DFT results

DFT-r2SCAN run on CaN2Sn(11-20) (R-3m), thickness t = 13.2 Å finished: electron affinity χ = 3.15 eV
HSE06+D3 run on Hf5S5Se3Te2 (Cm), sheet, 2 layers finished: electron affinity χ = 4.71 eV
DFT-HSE06 run on β-BaF6Zr(110), thickness t = 12.6 Å finished: electron affinity χ = 1.28 eV
DFT-PBEsol run on CdPb2Se2Te(010) (Immm), thickness t = 6.1 Å finished: electron affinity χ = 3.96 eV
vdW-DF-cx run on InN6Sc2Y3(010) (Cmmm), thickness t = 21.3 Å finished: electron affinity χ = 3.24 eV
DFT-HSE06 run on F6Mg2Pb(11-20) (P-31m), thickness t = 10.6 Å finished: electron affinity χ = 1.98 eV
DFT (LDA) run on Y2O3, (001) film, about 13 Å thick, with Sc for the outermost Y finished: electron affinity χ = 2.53 eV
DFT (LDA) run on RbKSb2S4 (C2), (100) surface, 19.0 Å film finished: electron affinity χ = 3.43 eV
DFT (LDA) run on Nb2Mo2S3Se5 (Cm), sheet, 1 layer (remark: doubtful) finished: electron affinity χ = 5.89 eV
WC run on Pb4Se2SnTe3(100) (I4mm), thickness t = 8.9 Å finished: electron affinity χ = 3.83 eV
BEEF-vdW run on BiGaSb2Se6 (Cm), atomically thin sheet, 2 ML (remark: doubtful) finished: electron affinity χ = 5.20 eV
TM run on In4S3Se3(100) (C2), thickness t = 14.7 Å finished: electron affinity χ = 5.18 eV